Simulation summary

At the HSE06-D3(BJ)//r²SCAN+rVV10 level, the reaction O-BCl2* + H2O + H2O → O-BCl(OH)* + HCl + H2O (co-reactant's ligand exchange; following O-H* + BCl3 → O-BCl2* + HCl; the grafted B is bonded to one O of the surface) on hydroxylated α-cristobalite SiO2(101) with 4.9 single silanols per nm² (periodic surface cell, 1.63 nm²) (remark: not checked against measurements) shows an E_ads of both co-adsorbed molecules before reaction (negative if bound) of -1.66 eV, a reaction energy from separated reactants to separated products of -0.47 eV, an E(separated products, best site found) − E(separated reactants) of -0.61 eV, a reaction energy ΔE, separated reactants → adsorbed products (before desorption) of -1.47 eV and an energy required to desorb both gaseous products of 1.00 eV.